{"compound": "SrRu2Zn2B", "space_group": "P4/mmm, no. 123", "system": "(101)-oriented surface, a half layer of RuB termination above Zn", "method": "DFT-r2SCAN", "isotropic part of the surface stress tensor (positive for tension) [N/m]": 1.1}
{"compound": "Rb2Na3ReO6", "space_group": "C2/m, no. 12", "system": "sodium antisite on the rubidium site", "method": "DD-RSH-CAM", "trap level E_t − E_v (2+/1+) [eV]": 2.34, "trap depth E_c − E_t (2+/1+) [eV]": 2.88, "trap level E_t − E_v (1+/0) [eV]": 2.70, "trap depth E_c − E_t (1+/0) [eV]": 2.52, "trap level E_t − E_v (0/1−) [eV]": 4.49, "trap depth E_c − E_t (0/1−) [eV]": 0.73}
{"compound": "half-Heusler MgNiSb", "system": "(100)-oriented surface, Ni termination above MgSb", "method": "DFT-r2SCAN", "work function Φ [eV]": 4.03}
{"compound": "Ge8Se7S", "space_group": "P-1", "system": "N on S's site", "method": "r²SCAN+rVV10 with HSE06 band edges", "remark": "further charges may be stable", "number of unpaired electrons (q = 0)": 1, "number of unpaired electrons (q = -1)": 0.00}
{"compound": "Al4SnO7", "space_group": "Pmn2_1, no. 31", "system": "tin antisite on the aluminum site, 4b (0.24, 0.67, 0.01)", "method": "r²SCAN with HSE06 band edges", "trap level E_t − E_v (1+/1−) [eV]": 2.64, "trap depth E_c − E_t (1+/1−) [eV]": 2.03}
{"compound": "PbSe0.378S0.622", "space_group": "Fm-3m", "system": "random alloy", "method": "DFT-HSE06", "calculated band-gap energy [eV]": 0.77}
{"compound": "SrMg3SiN4", "space_group": "I41/a", "system": "P on Si's site", "method": "r²SCAN with HSE06 band edges", "trap level E_t − E_v (1+/0) [eV]": 3.42, "trap depth E_c − E_t (1+/0) [eV]": 0.34, "trap level E_t − E_v (0/1−) [eV]": 3.75, "trap depth E_c − E_t (0/1−) [eV]": 0.01}
{"compound": "alpha-aluminium oxide", "space_group": "R-3c, no. 167", "system": "carbon-zirconium pair (C_O–Zr_Al)", "method": "DFT-HSE06", "binding energy (C_O²⁺ + Zr_Al¹⁺ -> (C_O-Zr_Al)³⁺, positive means attraction) [eV]": -0.31, "binding energy (C_O¹⁺ + Zr_Al¹⁺ -> (C_O-Zr_Al)²⁺, positive means attraction) [eV]": 0.10, "binding energy (C_O⁰ + Zr_Al¹⁺ -> (C_O-Zr_Al)¹⁺, positive means attraction) [eV]": 0.42, "binding energy (C_O¹⁻ + Zr_Al¹⁺ -> (C_O-Zr_Al)⁰, positive means attraction) [eV]": 1.23, "binding energy (C_O²⁻ + Zr_Al¹⁺ -> (C_O-Zr_Al)¹⁻, positive means attraction) [eV]": 2.08}